Calculated properties

## XeBr2 (I4/mmm)
SG4 results
calculated smallest valence-to-conduction band gap at the same k-point: 2.137 eV

## Ba₂Fe₂LiN₃ (C2/c, no. 15)
DFT (LDA) results
remark: doubtful: the gap is so narrow that the bands may be crossed or inverted
calculated smallest valence-to-conduction band gap at the same k-point: 0.261 eV